Calculated properties

At the r²SCAN level, PrRuO3 in Pnma (remark: 4f moments left out) shows a net magnetic moment of 0.00 μB per atom.
According to r²SCAN, hexagonal CTi$_{2}$Zn in P6$_{3}$/mmc has a net magnetic moment of 0.00 μB per atom.
According to r²SCAN, Co2Ir in Cmcm has a net magnetic moment of 1.58 μB per atom.
At the r²SCAN level, hexagonal N$_{2}$Sc$_{3}$Zn in P6$_{3}$/mmc shows a net magnetic moment of 0.03 μB per atom.